Simulation summary

## Y4CuZn in P4/mmm
r2SCAN meta-GGA results
remark: metallic, and in good metals electrons carry most of the heat
bulk modulus divided by modulus of rigidity: 1.69
longitudinal wave velocity: 4.33 km s⁻¹
speed of sound (transverse waves): 2.49 km s⁻¹
mean acoustic wave velocity: 2.77 km s⁻¹
Debye temperature: 279 K
minimum phonon thermal conductivity: 0.60 W/m-K

## CsNaS in #129
r2SCAN+rVV10 results
bulk modulus divided by modulus of rigidity: 1.98
longitudinal wave velocity: 3.43 km s⁻¹
speed of sound (transverse waves): 1.88 km s⁻¹
mean acoustic wave velocity: 2.10 km s⁻¹
Debye temperature: 202 K
minimum phonon thermal conductivity: 0.42 W/m-K

## MgTi2FeIr2Ga2 in P-4m2
r2SCAN meta-GGA results
remark: metallic, and in good metals electrons carry most of the heat
bulk modulus divided by modulus of rigidity: 2.52
longitudinal wave velocity: 5.08 km s⁻¹
speed of sound (transverse waves): 2.59 km s⁻¹
mean acoustic wave velocity: 2.90 km s⁻¹
Debye temperature: 355 K
minimum phonon thermal conductivity: 0.96 W/m-K

## ordered Hf0.25Zr0.75Zn in #123
r2SCAN meta-GGA results
remark: metallic, and in good metals electrons carry most of the heat
bulk modulus divided by modulus of rigidity: 2.20
longitudinal wave velocity: 4.81 km s⁻¹
speed of sound (transverse waves): 2.56 km s⁻¹
mean acoustic wave velocity: 2.86 km s⁻¹
Debye temperature: 324 K
minimum phonon thermal conductivity: 0.80 W/m-K

## MgVFe4 in F-43m
r2SCAN meta-GGA results
remark: metallic, and in good metals electrons carry most of the heat
bulk modulus divided by modulus of rigidity: 1.48
longitudinal wave velocity: 6.12 km s⁻¹
speed of sound (transverse waves): 3.65 km s⁻¹
mean acoustic wave velocity: 4.04 km s⁻¹
Debye temperature: 506 K
minimum phonon thermal conductivity: 1.3 W/m-K

## Sr4Ga(CN2)N3 in #14
r2SCAN meta-GGA results
bulk modulus divided by modulus of rigidity: 1.69
longitudinal wave velocity: 5.07 km s⁻¹
speed of sound (transverse waves): 2.92 km s⁻¹
mean acoustic wave velocity: 3.24 km s⁻¹
Debye temperature: 377 K
minimum phonon thermal conductivity: 0.93 W/m-K

## Cu2HgSnSe2S2 in #5
r2SCAN meta-GGA results
bulk modulus divided by modulus of rigidity: 2.83
longitudinal wave velocity: 3.98 km s⁻¹
speed of sound (transverse waves): 1.95 km s⁻¹
mean acoustic wave velocity: 2.19 km s⁻¹
Debye temperature: 229 K
minimum phonon thermal conductivity: 0.54 W/m-K

## Ag6ClF7 in R3
r2SCAN meta-GGA results
bulk modulus divided by modulus of rigidity: 6.08
longitudinal wave velocity: 3.30 km s⁻¹
speed of sound (transverse waves): 1.21 km s⁻¹
mean acoustic wave velocity: 1.38 km s⁻¹
Debye temperature: 164 K
minimum phonon thermal conductivity: 0.51 W/m-K

## As2TeSe2 in #12
r2SCAN+rVV10 results
bulk modulus divided by modulus of rigidity: 1.47
longitudinal wave velocity: 3.03 km s⁻¹
speed of sound (transverse waves): 1.81 km s⁻¹
mean acoustic wave velocity: 2.01 km s⁻¹
Debye temperature: 201 K
minimum phonon thermal conductivity: 0.42 W/m-K

## Y6NiSe5 in C2/m
r2SCAN meta-GGA results
remark: metallic, and in good metals electrons carry most of the heat
bulk modulus divided by modulus of rigidity: 1.49
longitudinal wave velocity: 4.73 km s⁻¹
speed of sound (transverse waves): 2.81 km s⁻¹
mean acoustic wave velocity: 3.12 km s⁻¹
Debye temperature: 321 K
minimum phonon thermal conductivity: 0.69 W/m-K

## Ba4Au3Si20 in Pm-3n
r2SCAN meta-GGA results
remark: metallic, and in good metals electrons carry most of the heat
bulk modulus divided by modulus of rigidity: 1.92
longitudinal wave velocity: 5.41 km s⁻¹
speed of sound (transverse waves): 3.00 km s⁻¹
mean acoustic wave velocity: 3.34 km s⁻¹
Debye temperature: 359 K
minimum phonon thermal conductivity: 0.83 W/m-K

## CaPdTe in #186
r2SCAN meta-GGA results
bulk modulus divided by modulus of rigidity: 2.64
longitudinal wave velocity: 3.73 km s⁻¹
speed of sound (transverse waves): 1.87 km s⁻¹
mean acoustic wave velocity: 2.10 km s⁻¹
Debye temperature: 216 K
minimum phonon thermal conductivity: 0.50 W/m-K

## PrOI in P4/nmm
r2SCAN+rVV10 results
bulk modulus divided by modulus of rigidity: 1.42
longitudinal wave velocity: 3.28 km s⁻¹
speed of sound (transverse waves): 1.98 km s⁻¹
mean acoustic wave velocity: 2.19 km s⁻¹
Debye temperature: 220 K
minimum phonon thermal conductivity: 0.46 W/m-K

## wurtz-stannite Ag2CdSiS4
r2SCAN meta-GGA results
bulk modulus divided by modulus of rigidity: 3.75
longitudinal wave velocity: 4.27 km s⁻¹
speed of sound (transverse waves): 1.89 km s⁻¹
mean acoustic wave velocity: 2.14 km s⁻¹
Debye temperature: 226 K
minimum phonon thermal conductivity: 0.57 W/m-K

## La3Ag3Bi4 in I-43d
r2SCAN+rVV10 results
bulk modulus divided by modulus of rigidity: 1.83
longitudinal wave velocity: 3.47 km s⁻¹
speed of sound (transverse waves): 1.95 km s⁻¹
mean acoustic wave velocity: 2.17 km s⁻¹
Debye temperature: 213 K
minimum phonon thermal conductivity: 0.45 W/m-K

## Fe2CoAl4 in #139
r2SCAN meta-GGA results
remark: metallic, and in good metals electrons carry most of the heat
bulk modulus divided by modulus of rigidity: 1.43
longitudinal wave velocity: 6.69 km s⁻¹
speed of sound (transverse waves): 4.03 km s⁻¹
mean acoustic wave velocity: 4.45 km s⁻¹
Debye temperature: 557 K
minimum phonon thermal conductivity: 1.4 W/m-K

## trirutile-type magnesium bismuthate
r2SCAN meta-GGA results
bulk modulus divided by modulus of rigidity: 2.02
longitudinal wave velocity: 5.49 km s⁻¹
speed of sound (transverse waves): 3.00 km s⁻¹
mean acoustic wave velocity: 3.34 km s⁻¹
Debye temperature: 427 K
minimum phonon thermal conductivity: 1.2 W/m-K

## Ta2Co3Ge in P63/mmc
r2SCAN meta-GGA results
remark: metallic, and in good metals electrons carry most of the heat
bulk modulus divided by modulus of rigidity: 2.03
longitudinal wave velocity: 5.29 km s⁻¹
speed of sound (transverse waves): 2.88 km s⁻¹
mean acoustic wave velocity: 3.21 km s⁻¹
Debye temperature: 408 K
minimum phonon thermal conductivity: 1.1 W/m-K

## FeRu6Al5 in Immm
r2SCAN meta-GGA results
remark: metallic, and in good metals electrons carry most of the heat
bulk modulus divided by modulus of rigidity: 1.79
longitudinal wave velocity: 6.85 km s⁻¹
speed of sound (transverse waves): 3.88 km s⁻¹
mean acoustic wave velocity: 4.32 km s⁻¹
Debye temperature: 544 K
minimum phonon thermal conductivity: 1.5 W/m-K

## LuZn2 in #74
r2SCAN meta-GGA results
remark: metallic, and in good metals electrons carry most of the heat
bulk modulus divided by modulus of rigidity: 1.53
longitudinal wave velocity: 4.09 km s⁻¹
speed of sound (transverse waves): 2.42 km s⁻¹
mean acoustic wave velocity: 2.68 km s⁻¹
Debye temperature: 301 K
minimum phonon thermal conductivity: 0.71 W/m-K

## YbGa2 in #194
r2SCAN meta-GGA results
remark: metallic, and in good metals electrons carry most of the heat
bulk modulus divided by modulus of rigidity: 1.28
longitudinal wave velocity: 3.92 km s⁻¹
speed of sound (transverse waves): 2.42 km s⁻¹
mean acoustic wave velocity: 2.67 km s⁻¹
Debye temperature: 293 K
minimum phonon thermal conductivity: 0.66 W/m-K

## Gd6Co2Al in #71
r2SCAN meta-GGA results
remark: metallic, and in good metals electrons carry most of the heat
bulk modulus divided by modulus of rigidity: 1.97
longitudinal wave velocity: 3.21 km s⁻¹
speed of sound (transverse waves): 1.77 km s⁻¹
mean acoustic wave velocity: 1.97 km s⁻¹
Debye temperature: 198 K
minimum phonon thermal conductivity: 0.43 W/m-K

## V4Ge2C in #55
r2SCAN meta-GGA results
remark: metallic, and in good metals electrons carry most of the heat
bulk modulus divided by modulus of rigidity: 1.74
longitudinal wave velocity: 7.02 km s⁻¹
speed of sound (transverse waves): 4.00 km s⁻¹
mean acoustic wave velocity: 4.45 km s⁻¹
Debye temperature: 566 K
minimum phonon thermal conductivity: 1.5 W/m-K

## Pd8ZnAs2 in #8
r2SCAN meta-GGA results
remark: metallic, and in good metals electrons carry most of the heat
bulk modulus divided by modulus of rigidity: 6.16
longitudinal wave velocity: 4.28 km s⁻¹
speed of sound (transverse waves): 1.56 km s⁻¹
mean acoustic wave velocity: 1.77 km s⁻¹
Debye temperature: 213 K
minimum phonon thermal conductivity: 0.67 W/m-K